Simulation summary

| compound | symmetry | system | theory | work function Φ [eV] |
|---|---|---|---|---|
| Ni4GeAs (110) | #62 | nonmagnetic calculation | r2SCAN | 4.82 |
| Pd5Pt4Bi | I4/mmm | (112) surface | r2SCAN | 4.76 |
| CsThIr4Si4 | P4/mmm | (001) surface | r2SCAN | 0.75 |
| Hf2GeTe2 (0001) | #166 | - | r2SCAN+D4 | 5.07 |